Computed values

According to DFT (r2SCAN), the (111) In2Y6C surface [Fm-3m, no. 225] (16.8 Å slab) has a mean distance to the nearest neighbour of 2.634 Å, a distance between the film's outermost nuclei of 14.31 Å and a shortest distance between two atoms of 2.376 Å.

According to optB88-vdW, the (010) Al2In3N3P2 surface [Cm, no. 8] (5.4 Å slab) (remark: doubtful: it includes the strain energy of another functional's geometry) has a surface energy of 1.16 J/m2.

At the hybrid DFT (HSE06) level, C(N) (site 3 of 8) in Ti5Zr2HfN8 [R3m, no. 160] (dopant: C, 4.17%) shows a density of states within about 0.4 eV of the Fermi level of 0.290 states/eV per atom.

According to M06-SX, Sb substituting for Se (site 2 of 3) in Cd5Zn2Se3Te4 [R3m] (1 in 9) has a calculated widest gap near the Fermi level of 1.061 eV and a calculated gap between filled and empty levels of 0.000 eV.

At the AM05 level, Ni substituting for Hf in Hf2Si [I4/mcm] (6.25% Ni) shows a density of states within about 0.4 eV of the Fermi level of 0.616 states/eV per atom.

At the vdW-DF-cx level, O(i)[0] in Nb2Ti2BaO6 [P4/mmm, no. 123] (33-atom simulation cell, with respect to the elemental phases) (remark: doubtful: it includes the strain energy of another functional's geometry) shows a formation energy of -3.74 eV.

At the DFT (r2SCAN) level, a neutral Zr-on-Cr antisite in ZrCrGe [P31m] (27-atom cell) shows a density of states within about 0.4 eV of the Fermi level of 0.549 states/eV per atom, a spin polarisation near the Fermi level of -10.53 %, a net spin moment of the cell of 15.73 μB and a largest spin moment on one atom of 2.886 μB.

According to MVS, Si3CGe2 [Cm, no. 8] has a density of states within about 0.4 eV of the Fermi level of 0.026 states/eV per atom.